Simulation summary

r2SCAN+rVV10 predicts that the etch step HCl(g) → Cl (on 1 Al) + H (on 3 Al) (HCl breaking its H-Cl bond) on bare aluminum (111) facet (1.10 nm² slab cell) has a zero-point correction to the activation barrier from the adsorbed state of -0.10 eV, a zero-point energy correction to the transition-state energy, relative to the separated reactants of -0.10 eV, a ZPE correction to the adsorption energy before reaction of 0.01 eV and a zero-point correction to ΔE_r, infinitely separated reactants to product of 0.00 eV. r2SCAN predicts that a Ga atom (neighbours O at 1.79, 1.88 and 1.92 Å; nearest metal In at 3.12 Å; 1.79 Å from the defect) with the most spin in its sphere at an O vacancy (charge +1; the missing O was bonded to 1 In and 2 Ga; nearest metals In at 1.4 Å, Ga at 1.8 Å, Ga at 3.2 Å, Ga at 3.3 Å and Ga at 3.4 Å) in amorphous In-Ga-Zn oxide (In:Ga:Zn = 1:4:1) (remark: not checked against measurements; a learned potential made the glass; this method's Ga and In couplings were 30 to 70% too small in two measured radicals; the isotropic part lacks core polarization; this form is never the stable one in HSE06) has a ⁶⁹Ga isotropic hyperfine coupling constant of 1093 MHz, a principal hyperfine parameter A_ii(⁶⁹Ga), smallest by absolute value of 1037 MHz, a ⁶⁹Ga hyperfine coupling A_yy (intermediate-magnitude principal value) of 1041 MHz and a gallium-69 principal hyperfine parameter A of largest magnitude of 1202 MHz. r2SCAN+rVV10//rev-vdW-DF2 gives CH3C(CH2)(CH3)N* → CH3C(CH3)N* + CH2* on W(110) (remark: not checked against measurements) a ΔE of reaction with adsorbates at infinite separation of -0.45 eV. r2SCAN gives a Ga atom (with a share of the trapped electrons; neighbours O at 1.84, 1.86 and 1.92 Å; nearest metal In at 2.63 Å; 1.71 Å from the defect) at an O vacancy holding one H (charge -1; as H on metal; the missing O was bonded to 2 In, 1 Ga and 1 Zn; nearest metals Zn at 1.7 Å, Ga at 1.7 Å, In at 2.0 Å, In at 2.3 Å and Zn at 3.2 Å) in melt-quenched amorphous InGaZnO4 (quench rate 3 K/ps) (remark: a learned potential made the glass; it may ionize in a larger cell; metals trap two of the electrons, and in HSE06 such forms are almost never as stable as charge +1) a number of s electrons gained within the atom's sphere on introducing the defect of 0.08. rev-vdW-DF2 gives TaCl2 adsorbed on N-terminated ε-TaN(10-11) a net charge of the adsorbed species by Bader analysis of 0.38 e, a ΔΦ (after minus before adsorption) at one adsorbate per 1.12 nm² of 0.53 eV and a highest-frequency harmonic mode of the adsorbate of 355 cm^-1. RPBE//rev-vdW-DF2 gives *SiBr2CH3 → *SiBrCH3 + *Br on TaSi2(10-12) (Si-terminated) (remark: the top lies below the separated reactants or products) an E_TS − E_IS, with the adsorbed reactant as initial state of -0.10 eV. r2SCAN+rVV10//rev-vdW-DF2 gives surface-bound Ti(CH3CH(CH2)CH3)Cl3 on Al3Ti(110) with aluminum termination (remark: the same calculation in rev-vdW-DF2 missed its lab check) a formation energy referenced to solid Ti and gas-phase CH4, HCl and H2 of -3.34 eV. r2SCAN gives AuGa (space group Pnma) (r2SCAN structure, axes b < a < c) a G/A (ballistic) across (111) of 0.571 ×10¹⁵ S/m². HSE06 gives In+Ta co-substituted ZrO2 with the tetragonal P42/nmc structure (cation-site fractions: 3.12% In, 3.12% Ta) (zero stress, one Zr30InTaO64 special quasirandom structure (SQS)) (remark: not checked against measurements) a shortest pseudocubic lattice parameter of 5.074 Å, an intermediate pseudo-cubic cell parameter of 5.075 Å and a longest pseudocubic lattice constant of 5.215 Å. r2SCAN + Boltzmann transport with a constant relaxation time gives permingeatite (Cu3SbSe4) (at the r2SCAN equilibrium geometry) (remark: this method missed its lab check on Hall coefficients for a constant mean free path) a 295 K ordinary Hall coeff. (low field, B along a, − for electrons, + for holes) of 8.27 ×10⁻¹⁰ m³/C, a low-field ordinary Hall coefficient R_H at 295 K for B ∥ c of -7.82 ×10⁻¹⁰ m³/C and an ordinary Hall coefficient R_0 in the weak-field limit at 295 K, averaged over directions (negative for electron-like carriers) of 2.90 ×10⁻¹⁰ m³/C. a collision-limit estimate on PBE0-D3(BJ) gives the gas-phase reaction Zr(SiH3)Cl3 → Zr(SiH3)Cl2 + Cl (remark: not checked against measurements) a log10 of the upper-bound first-order rate constant (s⁻¹) in the high-pressure limit at 200 °C of -36.9, a log10 of the upper-bound first-order rate constant (s⁻¹) in the high-pressure limit at 300 °C of -27.4 and a log10 of the upper-bound first-order rate constant (s⁻¹) in the high-pressure limit at 400 °C of -20.7. r2SCAN + Boltzmann transport with a constant relaxation time predicts that RhZn13 (space group C2/m, monoclinic) (r2SCAN-relaxed structure, c < b < a) (remark: this method missed its lab check on Hall coefficients for a constant mean free path; a component's sign depends on the scattering that is assumed) has an ordinary Hall coefficient R_0 in the weak-field limit at 295 K, averaged over directions (negative for electron-like carriers) of 1.68 ×10⁻¹⁰ m³/C. r2SCAN predicts that an excess Zr atom in non-crystalline Ti37Al27C36 (inserted into the largest voids, then relaxed, average over sites) (remark: not checked against measurements; a learned potential made the glass; the glass settled further at some sites) has a solution energy referenced to bulk Zr of -0.88 eV. PBEsol gives Co at the Ir(111)/TiN(111) coincidence interface with N-terminated TiN (1 solute per 1.02 nm², 16:13 surface unit cell match, twist angle 13.9°, TiN strain 0.8% and 0.8%) (remark: not checked against measurements; an idealized interface, with no sites tried inside the TiN) a segregation energy at the most stable site, relative to a substitutional site in bulk Ir (negative = favorable segregation) of -0.82 eV. r2SCAN predicts that Si-site Pt in beta-trisilicon tetranitride (spin magnetic moments of 1 and 0 μB in charge states +1 and 0, respectively) has a generalized coordinate change ΔQ, charge states +1/0 of 1.50 amu^½ Å and a maximum atomic displacement between charge states +1 and 0 of 0.08 Å. r2SCAN predicts that N at an interstitial site of the Σ5 (310)[001] symmetrical tilt boundary in CsCl-structured IrAl (area per solute atom of 0.85 nm²) (remark: not checked against measurements) has a free-surface minus interface segregation energy per solute atom (Rice-Wang, negative = embrittling), with the most stable site on either fracture surface of -0.57 eV, a work of separation with solute minus that without, per area (solute at the most stable site of either fracture surface) of -0.11 J/m2 and a surface binding energy of the solute with respect to an interstitial site in bulk IrAl, most stable site on either fracture surface, negative for binding of -3.54 eV. scalar-relativistic MP2 gives a two-atom system of uncharged Cu and Hg in free space (lowest state found, referenced to the free atoms) (remark: not checked against measurements) an energy relative to the separated atoms at R = 2.4 Å of -0.296 eV. r2SCAN+rVV10 gives an O atom (bonded to Mo) of intact adsorbed MoO2Cl2 on (0001) face of ruthenium with 25% of its hcp hollows filled by oxygen in a 2×2 superstructure (coverage 0.99 × 10¹⁴ cm⁻²) (remark: at best metastable, as a reacted form is lower) an O–Mo bond length of 1.67 Å and a height above the topmost non-hydrogen atom of the adsorbate-free surface of 3.1 Å. ωB97M-V with measured sublimation enthalpies and rev-vdW-DF2's formation energy of the solid gives the reaction 2 [AlI3]2(g) + 1/2 [ScI3]2(g) + 6 H2(g) → Al3Sc(s) + AlI3(g) + 12 HI(g) (remark: this method missed its lab check) an enthalpy of reaction at 298 K of 13.28 eV. r2SCAN+rVV10 gives Pca21-phase HfO2 doped with 6.25% Gd and 6.25% Sc (cation-site basis) and containing 3.12% compensating O vacancies (O-site basis) (zero stress, one Hf28Gd2Sc2O62 special quasirandom structure (SQS)) (remark: not checked against measurements) an a-axis length of 5.238 Å, a cell length b of 5.036 Å and a c of 5.090 Å. r2SCAN predicts that a defect pair of O-site N and an O vacancy defect in red copper oxide (space group Pn-3m, cubic) (in the q = -1 charge state) (remark: the vacancy's electrons may be shared out unevenly) has a Bader charge of one Cu atom 4.7 Å from the defect center of 0.56 e and a Bader charge of one O atom 5.2 Å from the defect center of -1.11 e. ωB97M-V//ωB97X-D3(BJ) gives the gas-phase reaction Hf(N(CH3)2)3Cp + HOSiH2OSiH2OH → Hf(OSiH2OSiH2OH)(N(CH3)2)3 + CpH (second reactant: a molecular model of a pair of neighbouring silanols; surface modeled: silica) (remark: not checked against measurements; a proton relay through the neighboring OH wasn't searched, and can be far lower; another of the model's groups binds in the highest saddle, which may lie too low) an activation enthalpy at 298 K relative to the separated reactants on the singlet surface of 10.3 kJ mol⁻¹. r2SCAN gives P substituting for Ti at the coincidence interface of C54 TiSi2(001) with Ti-terminated TiN(111) (substituting on the most open Ti site, one solute atom per 1.38 nm², matched at 7:19 surface cells, rotated by 4.2°, TiN strained by -3.1% and -3.6%, with a the shortest axis and c the longest) (remark: not checked against measurements; an idealized interface, with no sites tried inside the TiN; the host has moments that may be an artifact; the interface was relaxed in a higher electronic state) an impurity segregation energy with respect to a substitutional lattice site in bulk TiSi2 (negative if bound) of -3.68 eV. r2SCAN+rVV10 predicts that single Au atom on freestanding 1T-SnS2 monolayer with two S vacancies at nearest sites on opposite faces (relaxed adsorption geometry) (remark: this method missed its lab check) has a distance from the sheet's mid-plane of 0.94 Å. HSE06 ΔSCF on r2SCAN+rVV10 geometries gives a C atom (bonded to H and 2 C; one of 5 alike) of intact adsorbed aniline on aminated monoclinic HfO2(001), with 3.8 bridging NH2 and 3.8 bridging OH per nm² (coverage 0.95 per nm²) (remark: not checked against measurements; the surface is metastable, as it has a lower form) a core-level C 1s binding-energy shift (relative to C bonded to H and 2 C in gaseous aniline, 1.39 and 1.40 Å from its heavy neighbours) of -0.39 eV. ωB97X-D3(BJ) gives gaseous BMe(OEt) (name: ethoxo(methyl)boron) a ZPVE of 3.007 eV. HSE06 gives N-site F in wurtzite gallium mononitride (spin magnetic moments of 0 and 1 μB in charge states +2 and +1, respectively) (remark: one charge is never the lowest (negative U); one vibration describes it poorly; such barriers missed their lab check, and real ones can be far lower) a classical hole capture barrier at charge +1 from the configuration coordinate diagram of 0.73 eV. RPBE on r2SCAN geometries predicts that Co migration by the vacancy mechanism in WSi2 (space group I4/mmm) (on W's site, paired with a vacancy of W) (remark: not checked against measurements; an upper bound; activation energies built on it missed their lab check) has an E_m in the (001) plane of 6.18 eV, an upper bound on the migration barrier for three-dimensional diffusion of 6.63 eV and a highest saddle-point energy for solute jumps, relative to the most stable solute–vacancy pair of 3.31 eV. CCSD(T)//ωB97X-D3(BJ) gives the formation of the CHI2⁺/H⁻ ion pair in electron collisions with free CH2I2 molecules (remark: not checked against measurements) a 0 K thermochemical threshold energy of 11.09 eV. HSE06 on r2SCAN geometries predicts that a Zn atom (bonded to 4 O; 3.73 Å from the defect) at an O vacancy holding one H (charge -1; as H on metal; the missing O was bonded to 1 In and 2 Zn; nearest metals Zn at 1.8 Å, Zn at 2.0 Å, In at 2.2 Å, In at 3.2 Å and Zn at 3.3 Å) in amorphous In-Zn oxide (In:Zn = 1:2) (remark: such values missed their lab check; a learned potential made the glass; it may ionize in a larger cell; metals trap two of the electrons, and in HSE06 such forms are almost never as stable as charge +1) has an electric quadrupole interaction constant C_Q(⁶⁷Zn) of 31.2 MHz. r2SCAN+rVV10 gives a surface F atom (bonded to Hf of the adsorbate; level with the adsorbate-free surface's top heavy atom) beside reacted HfCl4 (split into Cl3Hf (on F, O and Zn) and Cl (on Zn)) on fluorinated wurtzite ZnO(10-10), with 11.9 F per nm² (coverage 0.75 per nm²) (remark: the surface is metastable, as it has a lower form; other products may be lower) a d(F–Hf_ads) of 1.94 Å. PBE0-D3(BJ)//ωB97X-D3(BJ) predicts that the gas-phase reaction Si(OCH3)3(CH2CH2CH3) + cyclo[NHSiH2NHSiH2] → Si(OCH3)2(CH2CH2CH3)(cyclo[NSiH2NHSiH2]) + CH3OH (second reactant: a molecular model of a silazane ring of two Si; surface modeled: silicon nitride) (remark: not checked against measurements; a structure keeps a stray imaginary mode) has an activation enthalpy at 298 K relative to the separated reactants on the singlet surface of 104.6 kJ mol⁻¹.